{"compound": "Ca3Te2Se", "space_group": "Immm", "method": "r2SCAN+rVV10", "mean Bader effective charge QB of Ca [e]": 1.48, "mean Bader effective charge QB of Te [e]": -1.46, "mean Bader effective charge QB of Se [e]": -1.52}
{"compound": "TiNbSi2As2", "space_group": "P4mm", "method": "r2SCAN meta-GGA", "mean Bader effective charge QB of Ti [e]": 1.40, "mean Bader effective charge QB of Nb [e]": 1.19, "mean Bader effective charge QB of Si [e]": -0.47, "mean Bader effective charge QB of As [e]": -0.82}